LDA run on alpha-MnTe (remark: doubtful) finished: DOS near EF (about ±0.2 eV) = 0.706 states/eV per atom
r2SCAN run on TiMoCN (R3m, rhombohedral) finished: DOS near EF (about ±0.2 eV) = 0.373 states/eV per atom, average vF = 5.435 10⁵ m/s
LAK run on NbAg (P4/mmm, tetragonal), (001) in-plane biaxial strain of +3% finished: DOS near EF (about ±0.2 eV) = 0.879 states/eV per atom, average vF = 5.403 10⁵ m/s
r2SCAN run on Pb2BeSn2Te5 (P4mm, tetragonal) (remark: doubtful) finished: DOS near EF (about ±0.2 eV) = 0.260 states/eV per atom